{"compound": "ordered Hf₀.₅Zr₀.₅O₂", "space_group": "Pc", "system": "Ta_Hf–Sr_Hf center, polar orthorhombic phase, Hf and Zr in alternate (001) planes, charge -2, spin 1/2, about C1 symmetry, nucleus: Zr with 7 O at 2.07 to 2.23 Å, 3.44 Å from the atom with the most spin", "method": "DD-PBE0 on HSE06 geometries", "remark": "not checked against measurements", "⁹¹Zr quadrupole coupling constant C_Q [MHz]": -23.9}
{"compound": "baddeleyite (ZrO₂)", "system": "Y_Zr–Cl_O center, charge +1, spin 1/2, on the O site with 3 Zr at a mean 2.09 Å, about C1 symmetry, nucleus: Zr with 7 O at 2.04 to 2.28 Å, 2.21 Å from the atom with the most spin", "method": "PBEsol on HSE06 geometries", "remark": "this charge is never the stable one", "⁹¹Zr quadrupole coupling constant C_Q [MHz]": 19.4, "N↑ − N↓ in the atom's Voronoi cell [electrons]": -0.010}